compound & system & functional & remark & avg. segregation energy per anti-site atom (ref. substitutional site in bulk RuAl, negative = attractive) [eV] \\
\hline
Σ75 (3 $\bar{4}$ 0)/(2 $\bar{1}$1 10) asymmetric GB (52.2°) of CsCl-type RuAl with Ru occupying Al sites & lowest-energy candidate structure, antisites per unit area: 5.99 nm⁻² & r²SCAN & not checked against measurements & -0.48 \\